formula; theory; remark; result
a-Ga16Ge40Te44; r2SCAN with HSE06's shift; a learned potential made the glass; refractive index at a wavelength of 1550 nm 4.525
a-Ge15Sb18Se67; r2SCAN+rVV10; a learned potential made the glass; "density 4.629 g/cm^3; Young's modulus 16.2 GPa; average coordination number 2.54; mean bond length 2.492 Å; ΔEf -0.170 eV atom⁻¹"
Zr73Al27 metallic glass; r²SCAN; a learned potential made the glass; "density 5.734 g/cm^3; average coordination number 12.1; mean bond length 3.117 Å; ΔEf -0.164 eV atom⁻¹"
a-Sn11Ge12Te39Se38; r2SCAN with HSE06's shift; a learned potential made the glass; refractive index at a wavelength of 1550 nm 3.633
a-Si53N47 (2.685 g/cm3); r2SCAN+rVV10; a learned potential made the glass; "Young's modulus 195 GPa; mean bond length 1.879 Å; ΔEf -0.765 eV atom⁻¹; pressure P -3.4 GPa"
amorphous Sb42Se58; r2SCAN+rVV10; a learned potential made the glass; "density 5.234 g/cm^3; Young's modulus 19.7 GPa; average coordination number 2.58; mean bond length 2.655 Å; ΔEf -0.179 eV atom⁻¹"
a-Si30C70 (at.%, 2.266 g/cm3); r2SCAN+rVV10; a learned potential made the glass; "Young's modulus 167 GPa; average coordination number 3.39; mean bond length 1.754 Å; ΔEf 0.518 eV atom⁻¹; pressure P -2.8 GPa"
amorphous 44.9Ta2O5·55.1HfO2; r2SCAN with HSE06's shift; a learned potential made the glass; "calculated Eg (Tauc) 4.73 eV; refractive index at a wavelength of 633 nm 2.083"
a-Ge23Te48Se29; r2SCAN with HSE06's shift; "a learned potential made the glass; this method failed a lab check: Tauc gap, between like materials"; calculated Eg (Tauc) 0.905 eV
amorphous 47.4In2O3·25Al2O3·27.6ZnO; r²SCAN; a learned potential made the glass; static dielectric constant ε0 13.0
amorphous 40.8Ta2O5·43.7ZnO·15.5TiO2; r²SCAN; a learned potential made the glass; static dielectric constant ε0 19.3
a-Ge31Sb33Se36; r2SCAN with HSE06's shift; "a learned potential made the glass; this method failed a lab check: Tauc gap, between like materials"; calculated Eg (Tauc) 0.425 eV